Simulation summary

With r²SCAN+rVV10, we obtain for neutral interstitial B in AsCaMn2N (Cmcm, No. 63) (supercell size: 30 atoms, reference: pure elements) (remark: doubtful: it includes the strain energy of another functional's geometry) a defect formation energy of 2.52 eV. Calculations on the (001) Co2Ni surface (I4_1/amd, No. 141) (5.2 Å thin film) with r2SCAN (remark: doubtful) yield a net moment of 1.53 μB per atom. With HISS, we obtain for the (001) surface of YGeBi (Cmcm) (6.2 Å film) (remark: doubtful) a density of states within about 0.2 eV of the Fermi level of 0.344 states/eV per atom. Calculations on the (110) surface of GaAlNAs (Pmn21) (12.6 Å film) with HSE06 yield a computed smallest direct gap of 0.812 eV. Calculations on O2Se3Y4 (C2/m, No. 12) with r2SCAN yield a lattice constant a of 12.71 Å, a lattice constant b of 3.869 Å and a lattice constant c of 8.726 Å. Calculations on the (100) ordered Cd0.5Zn0.5S surface (Pmn2_1, No. 31) (5.9 Å thin film) with vdW-DF-C09 yield an ionization potential of 6.15 eV. With BLYP, we obtain for CoNi3Si4 (Pmc21) a density of states within about 0.4 eV of the Fermi level of 0.284 states/eV per atom. Calculations on an Ag atom occupying a Rh lattice site (8-fold site) in NiRh3Zn4 (P4/mmm, No. 123) (1 of 12 replaced) with PET-MAD-S 1.6 (machine-learned potential) yield a substitution energy of 0.22 eV. Calculations on a neutral vacancy on the Ni sublattice (site 2 of 3) in Ni3Sb (I4/mmm, No. 139) (32 atoms per supercell) with HSE06 yield a density of states within about 0.4 eV of the Fermi level of 0.377 states/eV per atom. Calculations on Pt2Cu (P-1) with HISS yield a density of states within about 0.4 eV of the Fermi level of 0.494 states/eV per atom. With MGGAC, we obtain for the (100) Al2CaGa2 surface (P4/nmm, No. 129) (4.3 Å thin film) (remark: doubtful) a density of states within about 0.2 eV of the Fermi level of 0.298 states/eV per atom. With LDA, we obtain for BaCo2P4 (I4/mmm) a computed band gap of 0.00 eV. With LDA, we obtain for NbS6V (P-1, No. 2) (remark: doubtful: it includes the strain energy of another functional's geometry) an energy of formation of -0.91 eV per atom. Calculations on a neutral Pt vacancy (site 2 of 2) in SnPt3Se8 (P-3m1) (36-atom cell, from the pure elements) with SCAN+rVV10 (remark: doubtful: it includes the strain energy of another functional's geometry) yield a defect formation energy of 3.64 eV. With LAK, we obtain for an As atom occupying an O lattice site in zinc oxide (F-43m, No. 216) (1 of 16 replaced) a net spin moment of the cell of 1 μB and a largest spin moment on one atom of 0.272 μB. Calculations on the (10-10) Al3IrRu2Sc3 surface (P-62m, No. 189) (5.9 Å thin film) with LDA yield a work function of 3.95 eV. With r²SCAN+D3(BJ)-ATM+SOC, we obtain for Mg5Rh4Ga2 (P-1) (remark: doubtful: it includes the strain energy of another functional's geometry) an energy of formation of -0.54 eV per atom. Calculations on Co2CuVZr2 (C2/m, No. 12) with PET-OMat-S (machine-learned potential) yield an energy of formation of -0.22 eV per atom. With MACE-MPA-0 (machine-learned potential), we obtain for a neutral vacancy on the Fe sublattice in Fe4PdPt3 (P4/mmm, No. 123) (supercell size: 32 atoms, reference: pure elements) a defect formation energy of 1.31 eV. Calculations on the (110) AsBa2BiCd surface (Cmc2_1, No. 36) (9.1 Å thin film) with PET-OMAD-S (machine-learned potential) yield a surface energy of 0.57 J/m². With r2SCAN, we obtain for the (10-10) Cu3Ge2La surface (P6_3/mmc, No. 194) (7.1 Å thin film) a density of states within about 0.2 eV of the Fermi level of 0.554 states/eV per atom. With r²SCAN+D3(BJ), we obtain for Si substituting for C in Y2CS (R-3m) (1 in 7) a substitution energy of 0.84 eV. Calculations on Cd2MgSSe2 (Cmc2_1, No. 36) with GW (G0W0 from r²SCAN) yield a computed widest gap near the Fermi level of 2.497 eV and a computed gap between filled and empty levels of 2.497 eV. With PBEsol, we obtain for the (0001) bcc vanadium surface (10.6 Å thin film) a surface energy of 2.99 J/m². When V (bcc, Im-3m) is measured, the mean surface energy is 2.5 J/m².